First-principles data

Within r2SCAN+SOC, a neutral Ta vacancy (site 1 of 3) in Ta3Mo3C4 (P4mm) (40-atom cell) is found to have a mean density of states in a window of roughly ±0.4 eV centred on E$_F$ of 0.437 states/eV per atom.

Within rVV10, the Mo$_{\mathrm{i}}^{×}$ defect in ReMo$_2$NbS$_8$ (Pmm2) (24-site supercell) (remark: doubtful: the cells may differ in a second way, such as a distortion that only some of them made, so their differences needn't come from the stated change) is found to have a mean density of states in a window of roughly ±0.4 eV centred on E$_F$ of 0.387 states/eV per atom.

Within DFT (LDA), the (110) surface of Bi$_2$Ni (Pa-3) (film 9.2 angstroms in thickness) is found to have a mean density of states in a window of roughly ±0.4 eV centred on E$_F$ of 0.621 states/eV per atom.

The Lu$_{\mathrm{Al}}^{×}$ defect in AlLuSi (Cmcm) (36-site supercell) was studied in hybrid DFT (HSE06), where its mean density of states in a window of roughly ±0.4 eV centred on E$_F$ equals 0.269 states/eV per atom.

Within LDA+SOC, the Ti$_{\mathrm{Ta}}$ defect (site 1 of 2) in AlTa$_4$B$_{10}$ (P6/mmm) (x_Ti = 25%) is found to have a mean density of states in a window of roughly ±0.4 eV centred on E$_F$ of 0.217 states/eV per atom.

The v$_{\mathrm{Ru}}^{×}$ defect in IrRuY$_4$ (C2/c) (24-site supercell) was studied in hybrid DFT (HSE06), where its mean density of states in a window of roughly ±0.4 eV centred on E$_F$ equals 0.711 states/eV per atom.

B20 AlPt (P2$_1$3) was studied in SCAN+rVV10, where its mean density of states in a window of roughly ±0.4 eV centred on E$_F$ equals 0.218 states/eV per atom.

Hf substituting for Ta (site 1 of 2) in Ta4W5Mo (P4/mmm) (1 in 16) was studied in rev-vdW-DF2, where its mean density of states in a window of roughly ±0.4 eV centred on E$_F$ equals 0.632 states/eV per atom.

Within DFT (r2SCAN), the v$_{\mathrm{Cu}}^{×}$ defect (next to 10 Au and 2 Cu) in Cu$_3$Au$_{13}$ (Amm2) (32-site supercell) is found to have a mean density of states in a window of roughly ±0.4 eV centred on E$_F$ of 0.270 states/eV per atom.

The Te$_{\mathrm{As}}$ defect (site 2 of 2) in B$_3$N$_2$As (P3m1) (1/8 substitution) was studied in r2SCAN+SOC (remark: doubtful), where its mean density of states in a window of roughly ±0.4 eV centred on E$_F$ equals 0.155 states/eV per atom.

Sb substituting for In (site 1 of 2) in In3Ga2Te5 (C2/m) (16.7% Sb) was studied in mBEEF, where its mean density of states in a window of roughly ±0.4 eV centred on E$_F$ equals 0.403 states/eV per atom.

Within hybrid DFT (HSE06), the v$_{\mathrm{O}}^{×}$ defect in Al$_2$La$_6$O (Fm-3m) (36-site supercell) is found to have a mean density of states in a window of roughly ±0.4 eV centred on E$_F$ of 0.761 states/eV per atom.

Within optB88-vdW, Ta2TiSi2C5 (P3m1) is found to have a mean density of states in a window of roughly ±0.4 eV centred on E$_F$ of 0.336 states/eV per atom.

Within hybrid DFT (HSE06), V4AlSe8 (F-43m) is found to have a mean density of states in a window of roughly ±0.4 eV centred on E$_F$ of 0.220 states/eV per atom, a spin polarization around the Fermi energy of 60.12 % and a largest atomic spin magnetic moment of 1.493 μB.

Within DFT (PBEsol), the v$_{\mathrm{Al}}^{×}$ defect (9-fold site) in Al$_5$NiSc$_3$ (P31m) (27-site supercell) is found to have a mean density of states in a window of roughly ±0.4 eV centred on E$_F$ of 0.471 states/eV per atom.

The Au$_{\mathrm{Pt}}$ defect in PtY$_2$Si$_3$ (P6/mmm) (1/4 substitution) was studied in r2SCAN+SOC, where its mean density of states in a window of roughly ±0.4 eV centred on E$_F$ equals 0.306 states/eV per atom.

Within GFN1-xTB (tight binding), the B$_{\mathrm{C}}$ defect (site 1 of 4) in Ge$_7$Si$_5$C$_4$ (P1) (1/8 substitution) is found to have a mean density of states in a window of roughly ±0.4 eV centred on E$_F$ of 0.181 states/eV per atom.

F substituting for O (site 1 of 3) in Ca2Co3O8 (C2/m) (1 in 16) was studied in hybrid DFT (HSE06), where its mean density of states in a window of roughly ±0.4 eV centred on E$_F$ equals 0.018 states/eV per atom, its M$_{tot}$ per cell equals 5 μB and its largest atomic spin magnetic moment equals 0.931 μB.

Within DFT (r2SCAN), Ga$_3$Rh$_2$Ru (P4/mmm) is found to have a mean density of states in a window of roughly ±0.4 eV centred on E$_F$ of 0.302 states/eV per atom.

Within BLYP, CoTiSi (P-62m) (remark: doubtful: the average over energy may be far from the value at the Fermi level itself, and can even change the other way) is found to have a mean density of states in a window of roughly ±0.4 eV centred on E$_F$ of 0.710 states/eV per atom.

Within DFT (r2SCAN), Sn$_2$CuAu (P1) is found to have a mean density of states in a window of roughly ±0.4 eV centred on E$_F$ of 0.353 states/eV per atom.

Within HSE12, In$_3$PdIrTi$_3$ (P-6) is found to have a mean density of states in a window of roughly ±0.4 eV centred on E$_F$ of 0.418 states/eV per atom.

Within MS-PBEl, the Sb$_{\mathrm{Fe}}$ defect in fcc Fe (1/27 substitution) is found to have a mean density of states in a window of roughly ±0.4 eV centred on E$_F$ of 0.997 states/eV per atom, a spin polarization around the Fermi energy of -67.56 %, a M$_{tot}$ per cell of 70.53 μB and a largest atomic spin magnetic moment of 2.775 μB.

The v$_{\mathrm{Al}}^{×}$ defect (site 2 of 5) in Al$_5$PtCo$_2$Ru$_2$ (P4mm) (40-site supercell) was studied in DFT (PBEsol), where its mean density of states in a window of roughly ±0.4 eV centred on E$_F$ equals 0.585 states/eV per atom and its largest atomic spin magnetic moment equals 0.000 μB.

Ta2Si (I4/mcm) was studied in hybrid DFT (HSE06), where its mean density of states in a window of roughly ±0.4 eV centred on E$_F$ equals 0.432 states/eV per atom.

Within DFT (PBEsol), the Ag$_{\mathrm{Cu}}$ defect in AlCuNiMo (P4mm) (x_Ag = 12.5%) is found to have a mean density of states in a window of roughly ±0.4 eV centred on E$_F$ of 0.564 states/eV per atom.

Within DFT (r2SCAN), the As$_{\mathrm{Ge}}$ defect (4-fold site) in Pt$_2$YGe$_2$ (Cmme) (1/12 substitution) is found to have a mean density of states in a window of roughly ±0.4 eV centred on E$_F$ of 0.468 states/eV per atom.

Within OFR2, the Ga$_{\mathrm{Zn}}$ defect in ZnSc$_2$Mg (P4mm) (1/8 substitution) is found to have a mean density of states in a window of roughly ±0.4 eV centred on E$_F$ of 0.929 states/eV per atom.

Within r2SCAN+D3(BJ), the Va$_{\mathrm{Nb}}^{×}$ defect (14-fold site) in VNb$_3$Ta$_4$ (P4/mmm) (32-site supercell) is found to have a mean density of states in a window of roughly ±0.4 eV centred on E$_F$ of 1.315 states/eV per atom.

Within DFT (r2SCAN), the Cd$_{\mathrm{In}}$ defect in InIr$_2$U$_2$ (P4/mbm) (1/6 substitution) is found to have a mean density of states in a window of roughly ±0.4 eV centred on E$_F$ of 1.288 states/eV per atom, a spin polarization around the Fermi energy of 45.88 %, a M$_{tot}$ per cell of 21.49 μB and a largest atomic spin magnetic moment of 1.840 μB.

Within r2SCAN+SOC, Al substituting for Si in HfTa2WSi2 (Fmm2) (1 in 12) is found to have a mean density of states in a window of roughly ±0.4 eV centred on E$_F$ of 0.526 states/eV per atom.

Within BEEF-vdW, Ni$_3$PdCo$_3$ (I4mm) is found to have a mean density of states in a window of roughly ±0.4 eV centred on E$_F$ of 1.204 states/eV per atom, a spin polarization around the Fermi energy of -69.12 % and a largest atomic spin magnetic moment of 1.783 μB.